PBEsol predicts that LaSr2NaSe4 in P2/m has a bulk modulus B0 of 45 GPa.
PET-OMat-S (machine-learned potential) predicts that AlAu5Cd in P4/mmm has a bulk modulus B0 of 107 GPa.
PBEsol predicts that In2MgP2 in R-3m has a bulk modulus B0 of 62 GPa.
MACE-MPA-0 (machine-learned potential) gives InZnLaMg in F-43m a bulk modulus B0 of 46 GPa.
r²SCAN predicts that Sc6Mg2C in Fm-3m has a bulk modulus B0 of 63 GPa.
PBEsol predicts that ScKS2 in P-3m1 has a bulk modulus B0 of 52 GPa.
PET-MAD-S 1.6 (machine-learned potential) predicts that BAl2PAs2 in I-4m2 has a bulk modulus B0 of 85 GPa.
PBEsol predicts that ZnPb3Se2Te2 in Amm2 has a bulk modulus B0 of 40 GPa.
SevenNet-0 (machine-learned potential) gives LaKO2 in P63/mmc a bulk modulus B0 of 66 GPa.
PBEsol gives ScSrBa2 in P4mm a bulk modulus B0 of 14 GPa.
MACE-MPA-0 (machine-learned potential) predicts that Zr2ZnIn in I4/mmm has a bulk modulus B0 of 90 GPa.
r²SCAN predicts that VLiO3 in Cm has a bulk modulus B0 of 45 GPa.
PBEsol gives AlNiTi in P63/mmc a bulk modulus B0 of 147 GPa.
PBEsol gives NiRhY in Imma a bulk modulus B0 of 153 GPa.
PBEsol predicts that PtCaGe in P63/mmc has a bulk modulus B0 of 67 GPa.
LDA predicts that ordered Ba0.25Ca0.75Te in P4/mmm has a bulk modulus B0 of 41 GPa.
SevenNet-l3i5 (machine-learned potential) gives Cu2ScMg in Fm-3m a bulk modulus B0 of 97 GPa.
PET-OMat-S (machine-learned potential) predicts that Zn4La2SrBaSi4 in C2/m has a bulk modulus B0 of 58 GPa.
HSE06 gives Sn3InAu2 in P-4m2 a bulk modulus B0 of 72 GPa.
PBEsol predicts that Ag3CuNb2 in P-6m2 has a bulk modulus B0 of 165 GPa.
PET-OMAD-S+D3(BJ) (machine-learned potential) predicts that AuCu3I4 in P-43m has a bulk modulus B0 of 55 GPa.
PBEsol gives Ti2W2N3 in I4/mmm a bulk modulus B0 of 331 GPa.
PBEsol gives CdCN2 in R-3m a bulk modulus B0 of 98 GPa.
PBEsol gives Pb2BaS3 in Immm a bulk modulus B0 of 55 GPa.
MACE-MPA-0 (machine-learned potential) gives VMoAs2 in P-3m1 a bulk modulus B0 of 168 GPa.
PBEsol gives KRhS2 in P-3m1 a bulk modulus B0 of 72 GPa.
PBEsol gives Ag3LaSi2 in Cmmm a bulk modulus B0 of 103 GPa.
PET-OMat-S (machine-learned potential) predicts that NiPdCaP2 in I-4m2 has a bulk modulus B0 of 113 GPa.
PBEsol predicts that TlCu2BSe4 in I-4 has a bulk modulus B0 of 72 GPa.
AM05 gives NiAlP in F-43m a bulk modulus B0 of 149 GPa.
HSE12s gives AuSnSb in P3m1 a bulk modulus B0 of 54 GPa.
PBEsol gives ScSeF in Cmcm a bulk modulus B0 of 65 GPa.